Computed values

| Crystal | Space group | System | Theory | Remark | Defect density required to reduce the lattice thermal conductivity by 10% at room temperature [cm⁻³] |
|---|---|---|---|---|---|
| ZnInGaO4 | R3m | Mg on Zn's site, ordered model, neutral, averaged over directions | HSE06 (partly with r2SCAN force constants) + T-matrix and Boltzmann transport | the same calculation in r2SCAN missed its lab check; the real, disordered material conducts heat much less well | 2.2e+20 |